scalar-relativistic r²SCAN gives an isolated pair of neutral Sn and Au atoms (lowest electronic state found) an energy of the highest occupied orbital at an internuclear distance of 0.9 Å of -5.71 eV, an energy of the highest occupied orbital at an internuclear distance of 1 Å of -6.01 eV, an energy of the highest occupied orbital at an internuclear distance of 1.1 Å of -5.39 eV, an energy of the highest occupied orbital at an internuclear distance of 1.2 Å of -4.52 eV, an energy of the highest occupied orbital at an internuclear distance of 1.3 Å of -5.29 eV and an energy of the highest occupied orbital at an internuclear distance of 1.4 Å of -4.95 eV.